Formula & System & Theory & Remark & Result \\
\hline
amorphous HfO2 film surface with an areal OH density of 6.7/nm² & reaction [C6H6N]* + GaMe3 → Me* + [C6H6N]GaMe2 (GaMe3 = trimethylgallium) at a full inhibitor layer of aniline (bound by aniline + OH* → C6H6N* + H2O; 4.2 per nm²), lateral cell area: 1.19 nm² & ωB97M-V//r²SCAN+rVV10 & not checked against measurements; one patch of a glass that a learned potential made & reaction energy (from the separated reactants to the adsorbed products) 0.86 eV; reaction energy (from the separated reactants to the separated products) 0.76 eV \\
methylated amorphous SiO2 (a model of SiOCH), with 2.8 Si-CH3 and 1.4 OH per nm² & reaction [C7H17NO2Si]H* + Ru(EtCp)2 → [C7H17NO2Si]Ru(EtCp)* + EtCpH (Ru(EtCp)2 = bis(ethylcyclopentadienyl)ruthenium) at a full inhibitor layer of (3-aminopropyl)triethoxysilane (bound by APTES + H* → SiC7H18NO2* + C2H6O; 0.7 per nm²), 1.45 nm² cell & optB88-vdW//r²SCAN+rVV10 & not checked against measurements; one patch of a glass that a learned potential made; the slab may have a lower form & reaction energy (from the separated reactants to the adsorbed products) 0.79 eV \\
bare Ru(0001) & reaction Ru(EtCp)2 → C14H17Ru* + H* (by C-H scission; Ru(EtCp)2 = bis(ethylcyclopentadienyl)ruthenium) at a full inhibitor layer of phenol (bound by phenol → C6H5O* + ½ H2; 2.5 per nm²), less one molecule per cell,, 1.57 nm² cell & r²SCAN+rVV10 & not checked against measurements & reaction energy (from the separated reactants to the adsorbed products) -1.77 eV \\
bare Cu(111) surface & reaction [C4H7O2]* + Ru(tmm)(CO)3 → [C4H7O2]Ru(tmm)(CO)2* + CO (Ru(tmm)(CO)3 = tricarbonyl(trimethylenemethane)ruthenium) at a full inhibitor layer of butanoic acid (bound by nPrCOOH → C4H7O2* + ½ H2; 6.1 per nm²), less one molecule per cell,, lateral cell area: 1.48 nm² & rev-vdW-DF2//r²SCAN+rVV10 & not checked against measurements & reaction energy (from the separated reactants to the adsorbed products) 1.51 eV \\
clean TiN (100) facet & reaction [CH3O]* + Mo(CO)6 → [CH3O]Mo(CO)5* + CO at a full inhibitor layer of trimethoxy(propyl)silane (bound by Si(nPr)(OMe)3 → SiC5H13O2* + CH3O*; 1.7 per nm²), lateral cell area: 1.78 nm² & r²SCAN+rVV10 & not checked against measurements & reaction energy (from the separated reactants to the adsorbed products) -0.02 eV \\
bare W(110) surface & reaction Ta(NtBu)(NMe2)3 → C10H26N4Ta* + H* (by C-H scission; Ta(NtBu)(NMe2)3 = (tert-butylimido)tris(dimethylamido)tantalum) at a full inhibitor layer of aniline (bound by aniline → C6H6N* + ½ H2; 2.7 per nm²), lateral cell area: 1.48 nm² & r²SCAN+rVV10 & not checked against measurements; a product has no bond to the surface, and might desorb; the inhibitors move aside, over an unknown barrier & reaction energy (from the separated reactants to the adsorbed products) -0.32 eV \\